Computed values

[DFT-PBEsol] Al5CuIrNi3 (110) surface (P4mm, #99), d_slab = 6.2 Å: E_vac − EF = 4.83 eV
[DFT-HSE06] O4SiZn2-II, point defect Pd_Zn, 1 of 12 replaced: a = 7.049 Å, c = 6.476 Å, average nearest-neighbor distance at the 4-coordinate dopant site = 2.155 Å, relative change in mean atomic volume = 0.612 %
[PBEsol+DMFT] MnPt9Sn2 (P4/mmm, #123), neutral point defect V_Sn, 24-site supercell: largest long-lived d-shell local moment in the paramagnetic state = 4.077 Bohr magnetons, highest instantaneous on-site magnetic moment of the d electrons = 4.160 Bohr magnetons
[DFT-PBEsol] K2NiF4-type AgCs2F4 (I4/mmm, #139): DOS within ~0.2 eV of EF = 0.445 states/eV per atom
[DFT (LDA)] Ag4Cd2SeSn2Te7 (Cm, #8), intermediate defect pair (remark: doubtful: it includes the strain energy of another functional's geometry): E(pair) − E(isolated defects) = 0.016 eV
[DFT-PBEsol] TiSi3TaC5 (P3m1), neutral Ti vacancy, 40-atom cell: DOS within ~0.4 eV of EF = 0.214 states/eV per atom
[DFT-r2SCAN] Hf2Zr7 (P-62m), (10-10) surface, 22.4 Å film: mean distance to the closest neighbouring atom = 2.998 Å, extent of the slab's atomic coordinates along the surface normal = 20.09 Å, min. internuclear distance = 2.931 Å
[DFT (LDA)] Al7As3P3Sb (Imm2, #44), neutral point defect V_P (site 1 of 3), 28-site supercell: computed gap between the highest occupied and lowest unoccupied levels = 0.000 eV
[DFT-r2SCAN] MnRh5 (P4/mmm, #123), neutral point defect V_Rh (site 2 of 3), 48-site supercell: mean radial displacement of the defect's first coordination shell (positive outward) = -0.033 Å, largest displacement of a host atom = 0.056 Å
[DFT-PBEsol] orthorhombic CaO3V (100) surface (Pnma, #62), d_slab = 10.6 Å (remark: doubtful): E_vac − EF = 3.89 eV
[vdW-DF2] ordered FeGa0.25Al0.75 (Pmmm, #47): DOS within ~0.4 eV of EF = 1.138 states/eV per atom, near-EF spin polarization = -48.28 %, largest single-site spin moment (m_max) = 0.875 Bohr magnetons
[r²SCAN+D3(BJ)] NbS8SnTi2 (C2, #5), two-dimensional structure, 1L nanosheet: cleaving energy = 0.38 J m-2